DFT results

When tetragonal CrPt5Sb (P4/mmm) is calculated with r²SCAN, the field gradient Vzz (Cr) is -0.61 ×10²¹ V/m², the field gradient's asymmetry (Cr) is 0.00, the quadrupole coupling size (Cr) is 2.21 MHz, the highest NQR line (Cr) is 1.11 MHz, the field gradient Vzz (Sb) is -4.34 ×10²¹ V/m² and the field gradient's asymmetry (Sb) is 0.00. We ran r²SCAN on tetragonal LaZn2Ga2 (I4/mmm) and found that its bulk modulus is 78 GPa. We ran r2SCAN+rVV10 on K2SrCuCl5 (Cmc21) and found that its electron density of states mass is 0.45 m_e, its effective density of conduction states at 300 K is 7.7e+18 per cm³, its distance to the next conduction band is 0.44 eV, its hole mass is 3.7 m_e, its hole density of states mass is 5.2 m_e and its effective density of valence states at 300 K is 2.9e+20 per cm³. When V2RuIr5 (Amm2) is calculated with r²SCAN, the plasma frequency is 4.52 eV, the rms Fermi velocity is 4.79 ×10⁵ m/s, the resistivity times mean free path is 12.5 ×10⁻¹⁶ Ω m², the lowest plasma frequency is 4.39 eV, the highest plasma frequency is 4.68 eV and the resistivity times mean free path along best axis is 12.3 ×10⁻¹⁶ Ω m².